Computed values

According to r2SCAN+rVV10, ZnIn2SeS3 (#1) has an elastic constant (C11) of 55.2 GPa, an elastic constant (C12) of 36.1 GPa, an elastic constant (C13) of 31.9 GPa, an elastic constant (C22) of 56.2 GPa, an elastic constant (C23) of 32.0 GPa and an elastic constant (C33) of 58.9 GPa.
At the r2SCAN+rVV10 level, BeCdSn2As4 (#82) shows an electron mass (in the ab plane) of 0.057 m_e and an electron mass (along c) of 0.089 m_e.
At the r2SCAN level, Ca6Ag2Al (Fmmm) shows a plasma frequency of 2.85 eV, a rms Fermi velocity of 4.29 ×10⁵ m/s, a resistivity times mean free path of 28.5 ×10⁻¹⁶ Ω m², a lowest plasma frequency of 2.12 eV, a highest plasma frequency of 3.85 eV and a resistivity times mean free path along best axis of 17.3 ×10⁻¹⁶ Ω m².
At the r2SCAN level, Cu3SF2 (Imm2) shows a colour CIELAB (L*) of 60, a colour CIELAB (a*) of 3, a colour CIELAB (b*) of 15 and a colour CIELAB (C*) of 16.
At the r2SCAN level, Ca2Pt4AuSi3 (#115) shows a nearest neighbours (Pt–Si) of 2.29 Å, a nearest neighbours (Pt–Au) of 2.65 Å and a nearest neighbours (Ca–Pt) of 3.09 Å.
At the r2SCAN level, Ni5Cu2Zn2 (#2) shows a field gradient Vzz (Cu) of 1.63 ×10²¹ V/m², a field gradient's asymmetry (Cu) of 0.52, a quadrupole coupling size (Cu) of 8.67 MHz, a highest NQR line (Cu) of 4.53 MHz, a field gradient Vzz (Zn) of -1.49 ×10²¹ V/m² and a field gradient's asymmetry (Zn) of 0.17.
At the r2SCAN level, Y2CuGe6 (#38) shows an interband ε2 (3 eV) of 16 and an interband ε2 (5 eV) of 8.0.
At the r2SCAN shifted to the HSE06 gap level, AgZn3F8 (Cm) shows a calculated onset above band gap of 0.20 eV, an onset of direct absorption at 10 per μm of 2.58 eV, a direct absorption at 589 nm of 0.00 per μm and an efficiency of an ideal solar cell 0.5 μm thick by direct absorption of 10.5 %.
At the r2SCAN level, ZrRu2Zn (#123) shows a mean interband ε2 from 800 to 2500 nm of 36.
According to r2SCAN, BaHfPt (P4/nmm) has a mean Bader charge (Ba) of 1.03 e, a mean Bader charge (Hf) of 1.46 e and a mean Bader charge (Pt) of -2.49 e.
At the r2SCAN+SOC level, C9H7BrCuN3O2 (#2) shows a valence spin splitting of 0.00 meV, a valence spin splitting coefficient α of 0.00 eV Å, a conduction spin splitting of 0.00 meV and a conduction spin splitting coefficient α of 0.00 eV Å.
At the r2SCAN level, Sr2Cu3Ge (#69) shows an electrons per atom (filled shells, Cu 3d) of 9.8, a band centre from the Fermi level (filled shells, Cu 3d) of -2.82 eV, an electrons per atom (filled shells, Ge 4s) of 1.7, a band centre from the Fermi level (filled shells, Ge 4s) of -8.18 eV, an electrons per atom (filled shells, Ge 4p) of 3.9 and a band centre from the Fermi level (filled shells, Ge 4p) of -1.97 eV.
At the r2SCAN level, CaCu2Si (R3m) shows an absorption of a small sphere in water (400 to 700 nm) of 28 μm²/μm³ and an absorption of a small sphere in water (700 to 1350 nm) of 5.4 μm²/μm³.
According to r2SCAN, SrYGa (#63) has a nearest neighbours (Ga–Ga) of 2.64 Å, a nearest neighbours (Y–Ga) of 3.04 Å and a nearest neighbours (Sr–Ga) of 3.37 Å.
At the r2SCAN level, BiNbO4 (#88) shows a field gradient Vzz (Bi) of -0.35 ×10²¹ V/m², a field gradient's asymmetry (Bi) of 0.00, a quadrupole coupling size (Bi) of 3.55 MHz, a highest NQR line (Bi) of 0.592 MHz, a field gradient Vzz (Nb) of 7.92 ×10²¹ V/m² and a field gradient's asymmetry (Nb) of 0.00.
At the r2SCAN level, Pd6AuBi2 (#12) shows a mean Bader charge (Pd) of -0.17 e, a mean Bader charge (Au) of -0.30 e and a mean Bader charge (Bi) of 0.67 e.
According to r2SCAN+rVV10, SmAsTe (#62) has a field gradient Vzz (As) of -28.1 ×10²¹ V/m², a field gradient's asymmetry (As) of 0.37, a quadrupole coupling size (As) of 212 MHz, a highest NQR line (As) of 108 MHz, a field gradient Vzz (Te) of 5.56 ×10²¹ V/m² and a field gradient's asymmetry (Te) of 0.29.
According to r2SCAN, NiRh2Ir8 (#12) has an elastic constant (C46) of 1.2 GPa.
At the r2SCAN+rVV10 shifted to the HSE06 gap level, C18H16 (#14) shows a refractive index at 589 nm (along b) of 1.66, a refractive index at 589 nm (at 40° from a) of 1.85 and a refractive index at 589 nm (at 45° from c) of 4.36.
At the r2SCAN level, Sr2ZnN2 (#139) shows a mean Bader charge (Sr) of 1.46 e, a mean Bader charge (Zn) of 0.52 e and a mean Bader charge (N) of -1.72 e.
At the HSE06 level, Sr2CuPdO5 (#36) shows a calculated least direct gap of 1.54 eV.
According to r2SCAN+SOC, Ca2Ga2O2Se3 (#164) has a valence spin splitting of 0.00 meV, a valence spin splitting coefficient α of 0.00 eV Å, a conduction spin splitting of 0.00 meV and a conduction spin splitting coefficient α of 0.00 eV Å.
According to HSE06, Fr2SeBr4 (#139) has a calculated band gap of 2.92 eV.
According to r2SCAN+U, HfVSi2O7 (#5) has a formation energy of -3.14 eV per atom.